InCuGa2O4 (P-6m2), biaxially strained by +1.6% in the (10-10) plane / DFT (PBEsol) / energy difference ΔE with respect to the unstrained lattice: 6.155 meV per atom / mean in-plane stress σ_∥ (positive = tensile): 5.309 GPa
Ca4HfN4 (P-1), biaxially strained by -2% in the (100) plane / DFT (r2SCAN) / energy difference ΔE with respect to the unstrained lattice: 7.348 meV per atom / mean in-plane stress σ_∥ (positive = tensile): -3.329 GPa
NaFeAs (P4/nmm), biaxially strained by -3% in the (001) plane / PET-OMat-S (machine-learned potential) / energy difference ΔE with respect to the unstrained lattice: 7.160 meV per atom / mean in-plane stress σ_∥ (positive = tensile): -1.826 GPa
GaAlSb2 (C2/m), +2% biaxial strain in the (001) plane / DFT (PBE) (remark: doubtful) / energy difference ΔE with respect to the unstrained lattice: 6.519 meV per atom